DFT results

Calculations on one impact of a neutral 5 eV F atom on Si(100)-(2×1), with one F on each dimer atom (incident along the normal, aimed at a point 0.1 Å from the highest Si atom, on a line that passes 0.59 Å from F 1.5 Å above the top and 0.10 Å from Si at the top, slab at 0 K, at the moment of the greatest force on the projectile) with DFT (r2SCAN) (remark: not checked against measurements; one trajectory, not a mean) yield a relative potential energy (reference: substrate at rest, projectile far from the surface) of 0.20 eV.
Calculations on one impact of a neutral 25 eV C atom on clean monoclinic HfO$_{2}$(-111) surface (0 K slab, normal-incidence trajectory whose line lies 0.80 Å from O 1.2 Å under the top and 1.59 Å from Hf 1.2 Å under the top, taken at the projectile's force maximum) with RPBE on r2SCAN geometries (remark: not checked against measurements; one trajectory, not a mean) yield a relative potential energy (reference: substrate at rest, projectile far from the surface) of 9.80 eV.